We ran r²SCAN+rVV10 on antipolar orthorhombic (Pbca) ZrO2 with Gd on 12.5% of the cation sites and compensating vacancies on 3.12% of the O sites (clamped to the polar phase's (001) plane at +2% biaxial strain, in its own lowest orientation, one quasi-random Zr28Gd4O62 cell) (remark: not checked against measurements; a more distorted form of the stress-free polar phase is lower) and found that its energy referenced to the polar Pca21 film is -27.8 meV per formula unit.
We ran r²SCAN on r²SCAN+rVV10 geometries on one Ar atom in La2Si2O7 with an amorphous structure (lowest-energy site in one cell, centered 2.89 Å from the nearest atom of the pristine glass, shortest contact Ar–O 2.99 Å) (remark: not checked against measurements; a learned potential made the glass) and found that its gas insertion energy E_ins (w.r.t. the free gas, negative for binding) is 0.14 eV.
When Sn on Hf's site next to W on Hf's site in monoclinic HfO2 (space group P21/c) (charge +1, spin 1/2, about C1 symmetry, nucleus: Hf with 7 O at 2.04 to 2.29 Å, 3.42 Å from the atom with the most spin) is calculated with r²SCAN on HSE06 geometries (remark: hardly checked against measurements for such a metal; the isotropic part lacks core polarization), the A_iso(¹⁷⁷Hf) is 5.14 MHz and the ¹⁷⁷Hf anisotropic hyperfine parameter b (A∥ = a + 2b) is 0.54 MHz.
When SiHCl3 adsorbed on amorphous Al2O3 with 7.2 F per nm² (coverage 0.90 per nm², intact) is calculated with r²SCAN+rVV10 (remark: one small patch, and a learned potential made the glass; the surface is metastable, as it has a lower form; at best metastable, as a reacted form is lower in r2SCAN+rVV10), the surface preparation energy (distortion to the adsorption geometry) is 0.14 eV, the adsorbate preparation energy is 0.08 eV, the adsorbate-surface interaction energy E_int at the adsorbed geometry is -0.93 eV, the nonlocal dispersion contribution to the adsorption energy is -0.28 eV, the ΔE_ZPE on adsorption is 0.02 eV and the maximum harmonic frequency of the adsorbate is 2357 cm-1.
When an extra Ge atom in amorphous MoN (relaxed from the largest voids, mean over sites) is calculated with PBEsol on r²SCAN geometries (remark: the same calculation in r2SCAN missed its lab check; a learned potential made the glass; single hops understate the barrier to diffusion), the activation energy of the lowest-barrier elementary jump is 1.50 eV.
We ran HSE06 on r²SCAN geometries on an O atom (bonded to 4 Zn at 1.87 to 2.16 Å) in amorphous Ga-Zn oxide (Ga:Zn = 1:5) (defect-free, quenched sample 5) (remark: such values missed their lab check; a learned potential made the glass) and found that its electric quadrupole coupling constant C_Q of the O-17 nucleus is 2.61 MHz.
When one N2 molecule on free-standing monolayer h-BN with a divacancy is calculated with rev-vdW-DF2 on r²SCAN+rVV10 geometries (remark: r2SCAN+rVV10 missed its lab check on the few such cases measured; bonds of the sheet break open; one such state, which may not be the lowest), the energy with respect to the free gas in the chemisorbed configuration is -4.95 eV.
When the reaction Nb-O + HCl → Nb-Cl + H-O of one molecule with one Nb-O bond in Nb2O5 with an amorphous structure (a single typical 1.94 Å bond between the attacked Nb (bound to 7 O) and the leaving O (bound to 2 Nb, bond angle 166°)) is calculated with r²SCAN on r²SCAN+rVV10 geometries (remark: the same calculation in r2SCAN+rVV10 missed its lab check on reaction energies; a learned potential made the glass; other bonds change too; the search is unsure in glasses with a metal; the molecule falls apart with no barrier; the attacked bond doesn't fully break), the reaction energy ΔE referenced to the isolated molecule and the bare glass, negative if favorable is 0.38 eV.
We ran HSE06 hybrid DFT on a Pt-on-Al substitution (Pt_{Al}) in magnesium aluminate spinel (remark: this charge state isn't settled) and found that its nearest-neighbour Pt–O distance, charge state -3 is 2.01 Å and its Pt off-site displacement, q = -3 is 1.07 Å.
We ran r²SCAN on r²SCAN+rVV10 geometries on a surface Si atom (bonded to H and 2 Si, and to Br of the adsorbate; 0.6 Å above the adsorbate-free surface's top heavy atom) beside reacted Br2 (split into 2 × Br (on Si)) on H-capped Si(111) with H bonded 1:1 to the top-layer Si atoms (θ = 0.87 nm⁻²) (remark: other products may be lower) and found that its Q_Bader of Si (ground state) is 1.14 e and its net Bader charge of the core-ionized silicon atom, core-hole charge included is 0.00 e.
When F on C's site in C (space group Fd-3m) (charge +2, 1 unpaired electron) is calculated with HSE06 (partly with r²SCAN force constants) + T-matrix (remark: not checked against measurements; leaves out scattering by the defect's spin or reorientation; from a small supercell, whose images affect the defect strongly), the lowest phonon resonance frequency (sharp or broad resonance) in the scattering phase shifts is 8.0 THz.
When the breaking of the Si-N bond by H2PO4⁻(aq) in SiN_x modeled as the cluster Si(NHSiH3)(NH2)2-NHSiH3 (3 added explicit waters, c(etchant) = 1 mol/L, along the associative path) is calculated with ωB97M-V/C-PCM//B3LYP-D4 (remark: this method missed its lab check; ωB97M-V's Si-N barriers are far below those from measured etch rates), the Gibbs free energy barrier at 25 °C (largest rise from the reactants or any preceding minimum) is 48.4 kJ/mol and the log10 of the Eyring rate constant per bond (s⁻¹) at 25 °C and 1 M etchant is 4.3.
When an O atom (bonded to 1 In and 3 Zn; 3.28 Å from the defect) at interstitial H (charge +1; as a hydroxyl; nearest metals Zn at 2.3 Å, Zn at 2.4 Å, Ga at 2.8 Å, Zn at 3.1 Å and Ga at 3.2 Å) in amorphous multicomponent oxide with In, Ga and Zn cations in a mole ratio of 1:1:2 is calculated with r2SCAN meta-GGA (remark: such values missed their lab check; a learned potential made the glass), the electric quadrupole coupling constant C_Q of the O-17 nucleus is -2.49 MHz and the asymmetry η_Q of the quadrupole coupling tensor is 0.56.
We ran r2SCAN meta-GGA on an Au-on-Si substitution (Au_{Si}) in hafnium silicate (HfSiO4) (space group I4_1/amd) (remark: the spin is unsure) and found that its unpaired electron number in the q = +1 state is 0.0, its unpaired electron number in the q = 0 state is 1, its unpaired electron number in the q = -1 state is 0.0, its unpaired electron number in the q = -2 state is 1, its unpaired electron number in the q = -3 state is 0.0 and its on-site magnetic moment of Au in the 0 charge state, integrated over the PAW sphere is 0.28 Bohr magnetons.
When a B–Ga defect pair (B_{Ga}–Ga_{i}) in wurtzite gallium nitride (q = 0, S = 1/2, approximate Cs symmetry) is calculated with PBEsol on HSE06 geometries, the total net spin on boron atoms is 0.20 electrons, the total net spin on gallium atoms is 0.28 electrons and the total net spin on nitrogen atoms is 0.51 electrons.
We ran PBEsol on r²SCAN geometries on a single interstitial W atom in a-Si3N4 (charge state +4, E_F at midgap, averaged over the lowest-energy site of each cell) (remark: not checked against measurements; a learned potential made the glass; the guest binds to a flaw of the glass in some cells; the glass settled further in some cells) and found that its incorporation energy with respect to bulk W is 6.24 eV and its dissolution energy with respect to a free W atom is -2.90 eV.
When an F atom (bonded to Ge of the surface; one of 2 alike) of the adsorbed product of the step WF5* → WF4* + F* (earlier: WF6 dissociates at its bond to F) on clean (100) surface of germanium with p(2×2) ordering of buckled dimers (θ = 0.78 nm⁻²) is calculated with HSE06 ΔSCF on r²SCAN+rVV10 geometries (remark: not checked against measurements; the product may have lower forms; less sure, as electrons probably drifted into a level that the hole pulls down), the F 1s binding energy shift relative to F bonded to W in gas-phase WF6 is -5.05 eV.
We ran DFT (PBEsol) on V_{Co}-mediated W_{Co} diffusion in hcp cobalt (space group P6_3/mmc) (path: the lowest for long-range travel) and found that its E_mig is 0.95 eV.
We ran rev-vdW-DF2 on an ordered monolayer of the thiol C11H24OS (R-SH → RS* + H*, R = 11-hydroxyundecyl, H* on a surface anion) on ZrO2(-111) (monoclinic, clean surface) (surface density 4.51 molecules per nm², 2 in each cell) (remark: not checked against measurements; protons moved, so the layer isn't quite the equation's product) and found that its monolayer formation energy per molecule from the uncoated substrate and the vapor (negative values favorable) is -2.07 eV and its ΔE_rxn per unit area (vs uncoated surface + gas, negative if exothermic) is -9.3 eV/nm².
When the gas-phase ligand exchange Ti(N(CH3)2)2Cl2 + AlCl3 → Ti(N(CH3)2)Cl3 + Al(N(CH3)2)Cl2 is calculated with collision-limit rate theory on ωB97M-V//ωB97X-D3(BJ) (remark: not checked against measurements; no saddle was found, and the real rate may be far lower; the pair may be trapped as a complex), the log10 of an upper limit on the reaction probability per collision at 100 °C in the high-pressure limit is -0.5, the log10 of an upper limit on the reaction probability per collision at 200 °C in the high-pressure limit is -0.4, the log10 of an upper limit on the reaction probability per collision at 300 °C in the high-pressure limit is -0.4 and the log10 of an upper limit on the reaction probability per collision at 400 °C in the high-pressure limit is -0.3.
When an O atom (bonded to 3 Ga; 3.48 Å from the defect) at an O vacancy (charge 0; the missing O was bonded to 3 Ga; nearest metals Ga at 1.4 Å, Ga at 1.9 Å, Ga at 2.7 Å, Zn at 3.2 Å and Ga at 3.5 Å) in amorphous Ga-Zn mixed oxide with a molar Ga-to-Zn ratio of 2:1 is calculated with HSE06 on r²SCAN geometries (remark: such values missed their lab check; a learned potential made the glass; the sign means little, as η is near 1), the electric quadrupole coupling constant C_Q of the O-17 nucleus is 5.37 MHz.
We ran r2SCAN meta-GGA on the S–vacancy complex in tungsten (W) (space group Pm-3n) (most stable of the inequivalent W sites, vacancies equilibrated, in 1 bar of S2, assuming no compound precipitates) (remark: not checked against measurements) and found that its log₁₀ solubility of S (S/host atomic ratio) at 100 °C is -25.6, its log₁₀ solubility of S (S/host atomic ratio) at 400 °C is -16.1 and its log₁₀ solubility of S (S/host atomic ratio) at 800 °C is -11.6.
When the band of the torsion of CH3 bonded to N (the higher in wavenumber of 2 such; 6 modes per cell) at the reacting site after the step Ta(NMe2)5 → Ta(NMe2)4* + NMe2* on pristine Ru(0001) (cell area 1.0 nm²) is calculated with rev-vdW-DF2 (remark: not checked against measurements; the product may have lower forms), the infrared intensity I_⊥ (per cell, field perpendicular to the surface plane) is 0.3 km/mol.
We ran HSE06 hybrid DFT on S on N's site next to a vacancy of Al in wurtzite AlN (space group P63mc) (charge -1, spin 1/2, about C1 symmetry, nucleus: S with 3 Al at 2.21 to 2.24 Å, part of the defect, 3.0 Å from the atom with the most spin) and found that its ³³S NQCC is 3.83 MHz, its asymmetry of the EFG tensor is 0.54, its net unpaired spin inside the atomic Voronoi polyhedron is 0.042 electrons, its s-orbital spin population in the atom's PAW sphere is 0.005 electrons, its p-orbital spin population in the atom's PAW sphere is 0.027 electrons and its N_d↑ − N_d↓ in the atom's PAW sphere is 0.001 electrons.